Simulation summary

- PdIn (space group P6/mmm): MACE-MPA-0 (machine-learned potential) Voigt–Reuss–Hill shear modulus 36.35 GPa, Young's modulus (Voigt–Reuss–Hill average) 94.94 GPa, energy per atom referenced to the CsCl-type structure 20.24 meV per atom, Voigt-Reuss-Hill Poisson ratio ν_VRH 0.306, polycrystalline P-wave velocity 3.883 km/s, polycrystalline transverse sound velocity 2.053 km/s
- B3AlP3As (space group Pmm2): GFN1-xTB (tight binding) Voigt–Reuss–Hill shear modulus 75.09 GPa, Young's modulus (Voigt–Reuss–Hill average) 188.2 GPa, Voigt-Reuss-Hill Poisson ratio ν_VRH 0.253, Vickers hardness (empirical model) 11.34 GPa, polycrystalline P-wave velocity 8.295 km/s
- Cs2KCoC6N6 (space group Fm-3m): PET-OMat-S (machine-learned potential) Voigt–Reuss–Hill shear modulus 6.74 GPa, Young's modulus (Voigt–Reuss–Hill average) 17.96 GPa, C11 44.42 GPa, C12 4.70 GPa, C44 2.59 GPa, Voigt-Reuss-Hill Poisson ratio ν_VRH 0.333
- ScTi3Co8 (space group R3m): MACE-MPA-0 (machine-learned potential) Voigt–Reuss–Hill shear modulus 60.11 GPa, Young's modulus (Voigt–Reuss–Hill average) 161.7 GPa, C11 261.9 GPa, C12 135.9 GPa, C13 123.9 GPa, C33 271.6 GPa